crystal & space group & case & functional & remark & result \\
\hline
Sc3BPb & R-3m, No. 166 & point defect As(Pb), 1 out of 7 & DFT-HSE06 & doubtful: it includes the strain energy of another functional's geometry & substitution energy -0.28 eV \\
CaPt6B2 & P-31m, No. 162 & neutral point defect C(i), 27-atom simulation cell & rMS-RPBEl & - & electronic density of states near the Fermi level (within about 0.4 eV) 0.263 states/eV per atom \\
Y3Fe4Ga4 & I-43m, No. 217 & (0 0 1) surface, 10.9 Å thick & DFT-PBEsol & doubtful & magnetic moment per atom 0.15 Bohr magnetons per atom \\
NbNiAl2 & I-4m2, No. 119 & (1 0 0) surface, 7.5 Å thick & DFT (LDA) & - & E_vac − EF 4.21 eV \\
YNiCu & Pmma, No. 51 & (1 1 0) surface, 9.4 Å thick & DFT-HSE06 & - & computed band gap 0.00 eV \\
Nb6FeRh & Pm-3 & neutral Fe vacancy, 32-atom cell, from the pure elements & OFR2 & doubtful: it includes the strain energy of another functional's geometry & energy of formation 3.09 eV \\
LaMnSbO6 & P312 & (11-20) surface, 5.1 Å film & HISS & - & magnetic moment per atom 0.33 Bohr magnetons per atom \\
Ni2AuIn & I-4m2, No. 119 & (1 0 0) surface, 7.6 Å thick & DFT-PBEsol & - & electronic density of states near the Fermi level (within about 0.2 eV) 0.853 states/eV per atom \\